Simulation summary

crystal & symmetry & system & theory & remark & highest phonon wavenumber at q = 0 (without LO–TO splitting) [1/cm] \\
\hline
PbCdSSe & R3m & at 4 GPa & PBEsol & without LO-TO splitting & 220 \\
trigonal Rb3BrI2 & P-3m1 & - & MACE-MPA-0 (machine-learned potential) & without LO-TO splitting & 100 \\